First-principles data

| Compound | Space group | System | Method | Remark | Result |
|---|---|---|---|---|---|
| TiPt<sub>9</sub>Cu<sub>2</sub> | #139 | I4/mmm configuration, 67% heteroatomic pairs | EAM (force field) | - | polycrystalline shear wave velocity 1.952 km/s; Debye temperature from elastic constants 269.3 K |
| ordered Ba<sub>0.5</sub>Sr<sub>0.5</sub>Tl<sub>2</sub>Se<sub>2</sub> | #10 | in the unit cell of BaSrTl<sub>4</sub>S<sub>4</sub> | r2SCAN+rVV10 | - | electron band mass 0.41 m_e |
| Ga<sub>2</sub>Al<sub>4</sub>P<sub>3</sub>Sb<sub>3</sub> | #115 | under biaxial strain of -1.2% in the (001) plane | PBEsol+D3 | - | hole effective mass (harmonic mean over directions) 0.189 m_e |
| PuIn<sub>3</sub> | #123 | - | MACE-MPA-0 (machine-learned potential) | not the ground state | formation energy -0.29 eV atom⁻¹ |